- near-interface Si dangling bond with three Si back-bonds at HfO2/Si(001), 0.6 Å into the Si from interface 1, the upper (001) face of Si against HfO2, total charge 0, reaction: Si-H → bare Si + H in a nearby bond: RPBE (remark: one path at one site in one model; the products have a lower arrangement; the same calculation in HSE06 missed its lab check) reverse barrier 0.46 eV, reaction energy 1.68 eV
- ScNi4As2 (space group P42/mnm), r2SCAN structure: r²SCAN with spin–orbit coupling + Boltzmann transport with a constant mean free path (remark: the same calculation in r2SCAN missed its lab check; the mean Hall coefficient's sign depends on the scattering that is assumed; so anisotropic that a polycrystal's value can lie far from the mean) normal Hall coefficient at 295 K (low field along a, negative for n-type conduction) -2.81 ×10⁻¹⁰ m³/C, low-field ordinary Hall coefficient R_H at 295 K for B ∥ c -2.26 ×10⁻¹⁰ m³/C, directional mean of the ordinary Hall coefficient for ω_cτ ≪ 1 at 295 K (R_H < 0 for electrons) -2.63 ×10⁻¹⁰ m³/C
- amorphous SiCN:H dielectric whose H atomic fraction is 39% (represented by Si36N22C28H54), reaction Si-N + HBr → Si-Br + H-N of one molecule with one Si-N bond, for one 1.76 Å Si–N bond chosen for a low-energy transition state, attacked Si bonded to 1 H, 1 N and 2 C, leaving N bonded to 3 Si at 112° and 128° to that bond: r²SCAN+rVV10 (remark: the glass is a bond-switching model; the molecule is no longer intact at the start) calculated supercell band gap at Γ with the unreacted molecule nearby 3.97 eV
- amorphous In-Ga-Zn oxide (In:Ga:Zn = 1:3:2), O atom (neighbours Ga at 1.81 Å (which has 4 O), Ga at 1.81 Å (3 O), Zn at 1.97 Å (4 O); 3.06 Å from the defect) at an O vacancy holding one H (charge 0; as H on metal; the missing O was bonded to 2 Ga and 1 Zn; nearest metals Ga at 1.8 Å, Ga at 1.9 Å, Zn at 2.6 Å, Ga at 3.5 Å and Zn at 3.6 Å): HSE06 on r²SCAN geometries (remark: a learned potential made the glass; this form is never the stable one in HSE06) s-channel spin population in the atom's projector augmented-wave sphere 0.008 electrons, p-orbital spin population in the atom's PAW sphere 0.058 electrons
- clean GaN(10-10), reaction Al (adatom) + Ga (top layer) → Al (top layer) + Ga (adatom) (an adatom's exchange into the top layer), 1.32 nm² cell: transition-state theory on RPBE//r²SCAN+rVV10 (remark: not checked against measurements) log10 of k in 1/s for the activated step at a temperature of 700 °C 7.5, log10 of k in 1/s for the activated step at a temperature of 900 °C 8.4, log10 of k in 1/s for the activated step at a temperature of 1100 °C 9.0
- Se_In in free-standing monolayer InSe: hybrid DFT (HSE06) most positive thermodynamically stable charge 1 e, smallest stable q (signed) -1 e
- bare m-HfO2(-111) surface, surface Hf atom (bonded to 6 O, and to F of the adsorbate; 0.8 Å below the adsorbate-free surface's top heavy atom) beside intact adsorbed MoF6, adsorbate coverage of 0.76 per nm²: r²SCAN ΔSCF on r²SCAN+rVV10 geometries (remark: its lab check passed, but had no case like this; at best metastable, as a reacted form is lower; less sure for a transition metal in a compound) ΔBE(Hf 4f7/2) vs. the substrate peak -0.05 eV, Hf 4f7/2 initial-state shift vs. the substrate line -0.24 eV, final-state term of ΔE_B(Hf 4f7/2) relative to the substrate peak 0.19 eV
- AlMe2(OiPr) adsorbed on bare Ru(0001), coverage 0.99 × 10¹⁴ cm⁻², molecular state: vdW-DF2 (remark: the same calculation in r2SCAN+rVV10 missed its lab check; counts from the monomer, though the vapour can be largely dimers; at best metastable, as a reacted form is lower in r2SCAN+rVV10) energy of adsorption, negative when adsorption is favorable -1.25 eV
- Si-terminated C49-TiSi2(021) with one Ti atom 4.2 Å below the surface replaced by Br, axes a < c < b, Br relaxes off the site: rev-vdW-DF2 (remark: the real surface would probably be partly covered by its own adatoms) height of Br relative to the top atomic plane of the clean surface -3.73 angstrom, off-centre displacement of the bromine atom 0.91 angstrom, Br–Si NN distance 2.43 angstrom, Br–Ti NN distance 2.73 angstrom, atoms-in-molecules (AIM) charge of bromine -0.68 e, largest shift in a host atom's position 0.64 angstrom
- O-doped wurtzite GaN with O on 6.25% of anion sites and charge-compensating vacancies on 2.08% of cation sites, no external stress, supercell composition Ga47N45O3, one polar domain: DFT (r2SCAN) (remark: the same calculation in r2SCAN+rVV10 missed its lab check) piezoelectric charge constant d33 2.6 pm/V, piezoelectric charge constant d31 -1.4 pm/V, piezoelectric charge constant d15 -3.2 pm/V, d33,f piezo coefficient of a clamped thin film (c-axis direction) 1.87 pm/V
- a-InGaZnO (In:Ga:Zn = 5:1:3), O atom (bonded to 1 Ga and 2 Zn; 3.22 Å from the defect) at an O vacancy (charge +2; the missing O was bonded to 1 Ga and 2 Zn; nearest metals Zn at 2.4 Å, Zn at 2.5 Å, Ga at 2.7 Å, In at 2.9 Å and Ga at 3.4 Å): HSE06 on r²SCAN geometries (remark: such values missed their lab check; a learned potential made the glass) ¹⁷O NMR quadrupolar coupling parameter C_Q 5.65 MHz
- Si0.5Ge0.5(100) surface with OH on the Si atom and H on the Ge atom of every dimer, on alternating sides of the dimer row, etch step (*Ge)(*GeH)(*Si)Si(OH) + HF(g) + H2O(g) → (*GeH)(*Si)SiF(OH) + *GeH + H2O(g) (HF breaking the Si-Ge back bond, with H2O as the proton's relay), central Si, starting bonds to O/Si/Ge/Ge = 1.66/2.36/2.39/2.47 Å, dissociation of the 2.39 Å bond, 1.22 nm² per cell: HSE06-D3(BJ)//r²SCAN+rVV10 (remark: its k-points omit Γ, so the gap may be too wide; one random arrangement of the alloy) calculated HOMO–LUMO gap of the thin slab before the step, including surface states 1.89 eV, highest occupied level of the slab relative to the vacuum level before reaction -5.00 eV, position of the slab's lowest empty level prior to reaction, with the vacuum level set to zero -3.11 eV, calculated band gap of the thin slab at the transition state, including surface states 1.91 eV, calculated gap between the highest occupied and lowest unoccupied levels of the thin slab, surface states included, after the step and loss of any gaseous product 2.04 eV, vacuum-aligned highest occupied level of the product slab, free of gaseous products -5.12 eV
- reaction Al(EtCp)Cl* → Al(EtCp)* + Cl* on Al/Ni-terminated NiAl(110): harmonic transition-state theory on r²SCAN+rVV10//rev-vdW-DF2 (remark: the same calculation in rev-vdW-DF2 missed its lab check on barriers) log10(k_f/s⁻¹) at 200 °C 11.4, log10(k_f/s⁻¹) at 300 °C 11.5, log10(k_f/s⁻¹) at 400 °C 11.7, lg(k_rev/s⁻¹) at 300 °C, site-normalised, unit coverages 10.7
- RuO4 on the clean bixbyite In2O3(111) surface, coverage 0.56 × 10¹⁴ cm⁻², molecular state: rev-vdW-DF2//r²SCAN+rVV10 (remark: not checked against measurements; the gap nearly closes, so it's sensitive to the cell and method) energy of adsorption, negative when adsorption is favorable -0.82 eV
- sinoite (disilicon dinitride oxide), defect pair of an O antisite on the N site and H in an interstitial position, charge +1, spin 1/2, about C1 symmetry, nucleus: O with 3 Si at 1.77 to 1.80 Å, part of the defect, 2.9 Å from the atom with the most spin: r²SCAN on HSE06 geometries (remark: this charge is never the stable one) nuclear quadrupole coupling constant of ¹⁷O 6.35 MHz, site spin magnetisation (Voronoi-cell integration) 0.003 electrons
- isolated TiO2(110) slab of 3 cation planes built from the α-PbO2-like Pbcn phase, pristine surface, indexed using lattice parameters 4.5, 5.5 and 4.9 Å: LDA on r²SCAN+rVV10 geometries (remark: not checked against measurements; these methods wrongly put other TiO2 phases below rutile) relative energy E_rel (bulk P42/mnm rutile = 0) 386.6 meV per cation, relative energy of the corresponding bulk phase (bulk rutile, P42/mnm, taken as zero) -28.2 meV per cation
- dissociation of adsorbed RuO(OH) into adsorbed RuO and OH on the Al-terminated RuAl(100) surface: optB88-vdW//rev-vdW-DF2 (remark: the same calculation in rev-vdW-DF2 missed its lab check) activation energy from the adsorbed reactant 0.52 eV
- Mo (110), bare, reaction HfCp(NMe2)3 → C11H22HfN3* + H* (by C-H scission; HfCp(NMe2)3 = (cyclopentadienyl)tris(dimethylamido)hafnium), supercell area of 1.12 nm²: optB88-vdW//r²SCAN+rVV10 (remark: r2SCAN+rVV10 missed its lab check on barriers; crowded by its periodic images) activation barrier from the adsorbed state 0.45 eV, saddle-point energy relative to the isolated reactants -2.43 eV
- t-Hf0.5Zr0.5O2 (101) slab in vacuum (P42/nmc, 5 cation layers), indices in the a, b, c = 3.6, 3.6, 5.2 Å setting, Hf/Zr alternating plane by plane, after adsorption of 5 H2O per side per 45 Å² cell: r²SCAN+rVV10 (remark: not checked against measurements; some molecules are loosely bound and turn easily; sensitive to the arrangement of H) mean length of the bonds from μ_3-OH to cations on the lower-vacuum-level face 2.35 angstrom, average Bader charge q(OH) at sites with 3 nearest-neighbour cations on the face of lower vacuum level -0.71 e, mean Bader charge of H2O bound to no cations (at the face with the lower vacuum level) -0.01 e, average bond length of 1-fold cation-coordinated H2O at the termination with the lower vacuum level 2.47 angstrom, ⟨q_Bader⟩ for H2O coordinated by 1 cation on the lower-E_vac surface -0.02 e
- Si-O bond breaking by H2O, with assistance from H2SO4, in the water-solvated Si(OSiH3)(OH)2-OSiH3 cluster model of SiO2, 3 additional explicit water molecules, 1 M preassociated etchant, associative pathway: ωB97M-V/C-PCM//B3LYP-D4 (remark: this method missed its lab check; the change with temperature is unreliable) log10 of the Eyring rate constant per bond (s⁻¹) at 80 °C and 1 M preassociated etchant 0.5, log10 of the Eyring rate constant per bond (s⁻¹) at 160 °C and 1 M preassociated etchant 0.8
- polar orthorhombic (Pca21) HfO2 with Bi on 12.5% of the cation sites and compensating vacancies on 3.12% of the O sites, stress-free, one quasi-random Hf28Bi4O62 cell: r²SCAN+rVV10 (remark: not checked against measurements) VRH bulk modulus 183 GPa, Hill average of the shear modulus, μ_H 89 GPa
- the reaction AlCpCl2* → AlCl2* + (Cp)* on Al-terminated Al3Ta(110): r²SCAN+rVV10//rev-vdW-DF2 (remark: this method puts whole depositions too far uphill) reaction energy relative to isolated adsorbed species, without coadsorbate interactions 0.57 eV
- [MoOCl(OH)2(H2O)2]⁰(aq), spin doublet, distorted octahedral coordination: ωB97M-V/SMD//B3LYP-D4 with no outer waters HOMO eigenvalue -9.104 eV, lowest unoccupied MO energy (orbital may be spatially diffuse) -0.309 eV, solvation energy from a continuum solvent model -132.1 kJ mol⁻¹, electric dipole moment (μ) 10.57 D
- Rh (elemental rhodium) (space group Fm-3m), hop of a single In impurity into an adjacent Rh vacancy, jump vector (0, 0.5, 0.5) in fractional coordinates, jump length 2.69 Å: RPBE (remark: not checked against measurements) forward hop barrier 0.65 eV
- Si (elemental silicon) (space group Fd-3m), primary Si recoil, 4 Si nearest neighbours, 144-atom supercell at 0 K, initial velocity ~3° from [211] and 22° from the vector to one of those neighbours, aimed to miss the Si atom 2.2 Å ahead by 0.9 Å: r²SCAN molecular dynamics maximum excursion d_max of the primary knock-on atom (PKA) following a recoil of 17.2 eV 3.01 angstrom
- CH2CHCH2-covered Co/Si-terminated CoSi(100), A = 1.17 nm²: optB88-vdW//rev-vdW-DF2 (remark: not checked against measurements) ΔE_f per adsorbate at 0.9 nm^-2 vs. CH4(g) and H2(g), mean 1.83 eV, ΔE_f per adsorbate at 1.7 nm^-2 vs. CH4(g) and H2(g), mean 1.84 eV, ΔE_f per adsorbate at 2.6 nm^-2 vs. CH4(g) and H2(g), mean 1.90 eV, ΔE_f per adsorbate at 3.4 nm^-2 vs. CH4(g) and H2(g), mean 1.95 eV, ΔE_f per adsorbate at 4.3 nm^-2 vs. CH4(g) and H2(g), mean 2.13 eV, ΔE_f per adsorbate at 5.1 nm^-2 vs. CH4(g) and H2(g), mean 2.43 eV
- gas-phase reaction HfCpMe3 → HfCpMe2 + Me: a collision-limit estimate on r²SCAN-D4//PBE0-D3(BJ) (remark: not checked against measurements) upper bound on log10(k∞/s⁻¹) at 200 °C -14.6, upper bound on log10(k∞/s⁻¹) at 300 °C -8.8, upper bound on log10(k∞/s⁻¹) at 400 °C -4.7
- a-InGaZnO (In:Ga:Zn = 4:2:3), O atom (of a hydroxyl; neighbours In at 2.22 Å (which has 6 O), In at 2.29 Å (6 O), In at 2.36 Å (7 O); H at 0.971 Å; 0.97 Å from the defect) at interstitial H (charge +1; as a hydroxyl; nearest metals In at 2.7 Å, Ga at 2.7 Å, In at 2.8 Å, In at 2.8 Å and Ga at 3.2 Å), broadening of 1 eV, energy axis shifted so the ZnO peak matches experiment: LAK with a full core hole on r²SCAN geometries (remark: not checked against measurements; a learned potential made the glass) O K-edge absorption cross section at the 1st of 2 peaks 1.79 Mb, σ_abs at O K-edge peak 2 of 2 0.83 Mb
- wurtzite AlN containing 8.33 at.% boron relative to total cations, Al44B4N48 SQS (one configuration), (0001) film strained biaxially by +1%, homogeneous +P to -P or reverse switching through the layered hexagonal structure: DFT-PBEsol half the switched polarization along c 132.8 μC/cm2
- arsenic–bismuth neutral-atom pair in isolation, different orbitals for different spins, lowest state found: scalar-relativistic r²SCAN number of excess majority-spin electrons at a distance of 0.9 Å 0.00, number of excess majority-spin electrons at a distance of 1 Å 0.00, number of excess majority-spin electrons at a distance of 1.1 Å 0.00, number of excess majority-spin electrons at a distance of 1.2 Å 0.00, number of excess majority-spin electrons at a distance of 1.3 Å 0.00, number of excess majority-spin electrons at a distance of 1.4 Å 0.00
- substrate-free SnO2 film (tetragonal rutile, P42/mnm) with (001) orientation and 16 layers of cations, pristine surface: r²SCAN on r²SCAN+rVV10 geometries (remark: not checked against measurements) surface energy γ (mean of both faces) 2.14 J m⁻², relative energy E_rel (bulk P42/mnm rutile = 0) 376.4 meV per cation, magnitude of the vacuum potential step across the slab 0.00 eV
- Cu (110), bare, butanethiol adsorbed, supercell area of 1.08 nm²: transition-state theory on r²SCAN+rVV10 Arrhenius desorption activation energy of the intact molecule at 250 °C 1.31 eV, log10 of the prefactor of molecular desorption in s⁻¹ at 250 °C 17.4, log10 of the first-order rate constant for molecular desorption in s⁻¹ at 150 °C 1.8, log10 of the first-order rate constant for molecular desorption in s⁻¹ at 250 °C 4.8, log10 of the first-order rate constant for molecular desorption in s⁻¹ at 350 °C 6.8, log10 of the first-order rate constant for molecular desorption in s⁻¹ at 450 °C 8.2